DFT results

According to GGA-PBE, orthorhombic Pd3Ag3Sn2 (Pmm2, #25) (+3% biaxial strain in the (001) plane) (remark: doubtful) has a strain-induced change in total energy of 10.60 meV/atom.

According to PBE0, B3 aluminum monophosphide (+0.75% shear strain between [110] and [001]) (remark: doubtful: it includes the strain energy of another functional's geometry) has a strain-induced change in total energy of 0.248 meV/atom.

According to PET-OMAD-S (machine-learned potential), hexagonal Nb5N6 (P6_3/mcm, #193) (+3.6% uniaxial strain along [11-20]) has a strain-induced change in total energy of 15.19 meV/atom and a uniaxial tensile stress (negative in compression) of 12.44 GPa.

At the GGA-PBE level, trigonal Zn3Si2GeN6 (P31m, #157) (+1.6% uniaxial strain along [11-20]) shows a strain-induced change in total energy of 1.866 meV/atom and a uniaxial tensile stress (negative in compression) of 3.512 GPa.